Simulation summary

Within HSE03, PdPtS2 (I4122, No. 98) (remark: doubtful: it includes the strain energy of another functional's geometry) is found to have a PtS–PdS mixing energy (P42/mmc endmembers as reference) of -0.351 meV atom⁻¹.